Calculated properties

We ran DD-PBE0 on HSE06 geometries on a substitutional hafnium impurity in cubic C in Fd-3m (charge -1, spin 1/2, about D2d symmetry, nucleus: C with 4 C at 1.54 Å, 5.28 Å from the atom with the most spin, mean of 8 alike) and found that its A_iso(¹³C) is 4.54 MHz, its axial component b of the carbon-13 hyperfine tensor (A∥ = a + 2b) is 0.09 MHz and its net spin within the atom's Voronoi cell is 0.002 electrons. When a surface O atom (bonded to H and 2 Zn; accepting an H bond from O; 0.1 Å above the adsorbate-free surface's top heavy atom) beside intact adsorbed SiH2I2 on (0001) face of wurtzite-structure ZnO after hydroxylation, carrying 5.6 OH bridges per nm² (surface concentration Γ = 0.92 nm⁻²) is calculated with r²SCAN ΔSCF on r²SCAN+rVV10 geometries (remark: its lab check passed, but had no case like this; the slab has an unscreened polarization field; at best metastable, as a reacted form is lower; a bond of the surface opens), the core-hole screening contribution to the O 1s BE shift relative to the substrate signal is 1.05 eV. We ran HSE06 ΔSCF on r²SCAN+rVV10 geometries on an O atom (in GeH3O3; bonded to 2 O) of the adsorbed product of the step O-GeH3* + O3 → O-GeH2(OOOH)* (earlier: Ge2H6 binds at O-H and loses GeH3 as GeH4; GeH3 = germyl) on OH-terminated α-cristobalite SiO2(101) bearing 4.9 single Si–OH groups per square nanometer (surface concentration Γ = 0.61 nm⁻²) (remark: its lab check passed, but had no case like this; the product may have lower forms; less sure, as electrons probably drifted into a level that the hole pulls down) and found that its BE(O 1s) relative to E_vac of the surface prior to adsorption (single-line experimental calibration) is 541.07 eV and its E_B(O 1s) − E_B(substrate O 1s) is 3.12 eV. We ran HSE06 on a substitutional scandium impurity at the aluminum site neighboring a substitutional titanium impurity at the aluminum site in wurtzite AlN in P63mc (lowest-energy configuration for each charge state) (remark: not checked against measurements) and found that its relaxation volume (charge state +1, electron reservoir at the VBM) is 9.6 Å3, its relaxation volume for q = +1, E_F at the CBM is 16.6 Å3, its biaxial strain coefficient of the formation energy ((001) plane, tensile strain positive) in charge state +1, Fermi energy at the valence-band maximum is -164 meV/%, its dE_f/dε for uniaxial stress ∥ [100] (ε > 0 in tension, q = +1, E_F = E_VBM, min. over orientations) is -60 meV/% and its max. dE_f/dε over orientations (uniaxial stress ∥ [100], tensile ε > 0, q = +1, E_F = E_VBM) is -54 meV/%. We ran r2SCAN on cubic BAs in F-43m (pure shear stress on the (001) plane in the [100] direction) and found that its ΔV/V_0 at shear strain γ = 38.5% is 3.6 %, its ΔV/V_0 at shear strain γ = 40.2% is 3.4 % and its ΔV/V_0 at shear strain γ = 42% is 2.3 %. When a substitutional carbon impurity at the oxygen site neighboring a substitutional lanthanum impurity at the zirconium site in ordered Hf0.5Zr0.5O2 in Pc (polar o-phase, (001) planes stacked Hf/Zr/Hf/Zr, q = -1, O site with 2 × d(Hf–O) of 2.13–2.25 Å and 2 × d(Zr–O) of 2.13–2.26 Å) is calculated with r2SCAN (remark: such values missed their lab check), the initial-state O 1s core-level binding energy shift relative to the pristine crystal for an atom 3.1 Å from the defect center is -0.29 eV, the O 1s binding energy shift from the defect-free crystal in the initial-state approximation, for one atom 3.2 Å from the defect centre (lower value of 2 site types at this distance) is -0.55 eV, the O 1s BE(defective) − BE(pristine), initial state only, single atom, higher-valued of 2 kinds of site at 3.2 Å from the defect centre is -0.37 eV, the initial-state O 1s core-level binding energy shift relative to the pristine crystal for an atom 3.3 Å from the defect center is -0.21 eV and the initial-state O 1s core-level binding energy shift relative to the pristine crystal for an atom 3.7 Å from the defect center is -0.37 eV. When an O vacancy holding one H in amorphous In-Sn oxide (In:Sn = 1:1) (mean over sites) is calculated with HISS (remark: a learned potential made the glass; not checked against measurements; leaves out levels buried in the valence band, so may be too shallow; some of its traps are shallow in r2SCAN, and may ionise in a larger cell), the filled Kohn-Sham defect level relative to the conduction band minimum, charge -1 is -1.07 eV. When a substitutional gold impurity at the gallium site in cubic GaAs (charge +1, spin 3/2, about C3v symmetry, nucleus: As with 3 Ga at 2.45 to 2.46 Å and 1 Au at 2.52 Å, 2.52 Å from the atom with the most spin, mean of 3 alike) is calculated with HSE06 (remark: the ground state is unsure), the net spin within the atom's Voronoi cell is 0.292 electrons, the local s-channel spin population (PAW-sphere projection) is 0.005 electrons, the site-projected net spin of p character (PAW sphere) is 0.158 electrons and the integrated d spin density inside the atomic PAW sphere is 0.002 electrons. When one V atom on free-standing monolayer 1H-MoTe2 with O in place of one Te of the upper face (at the transition state for passing through) is calculated with r²SCAN+rVV10, the z coordinate relative to the sheet's mid-plane is -2.27 Å, the Bader charge on the V atom is 0.87 e, the Hirshfeld moment on V is 2.25 Bohr magnetons, the total magnetisation is 3 Bohr magnetons, the shortest vanadium–tellurium distance is 2.49 Å and the shortest vanadium–molybdenum distance is 2.50 Å. When Si2H6 on silicon-terminated tetragonal WSi2(112) with a pre-existing N(CH3)2 coverage of 4.0 per nm² (A = 1.24 nm²) is calculated with RPBE//rev-vdW-DF2 (remark: the same calculation in rev-vdW-DF2 missed its lab check on clean surfaces), the binding energy to the surface (negative if bound) is 0.23 eV and the E_ads − E_ads(clean surface), positive if weaker is 0.02 eV. We ran r²SCAN on HSE06 geometries on a substitutional nitrogen impurity neighboring a substitutional silicon impurity in diamond-cubic Ge (at the measured lattice, charge 0, spin 1/2, about Cs symmetry, nucleus: Ge with 3 Ge at 2.44 to 2.45 Å, with the most spin) (remark: the isotropic part lacks core polarization) and found that its isotropic ⁷³Ge hyperfine constant is -141 MHz and its b(⁷³Ge) (hyperfine tensor with A∥ = a + 2b) is -22.5 MHz. We ran RPBE ΔSCF on r²SCAN+rVV10 geometries on a Cl atom (in Cl3Ta; bonded to Ta, and to 2 Mo of the surface) of reacted TaCl5 (split into Cl3Ta (on Mo) and 2 × Cl (on Mo)) on bare Mo(110) (coverage 0.89 per nm²) (remark: not checked against measurements; other products may be lower) and found that its ΔE_B(Cl 2p3/2) + Φ(adsorbate-free surface), relative to the average over 5 Cl bonded to Ta in gaseous TaCl5 is -1.90 eV.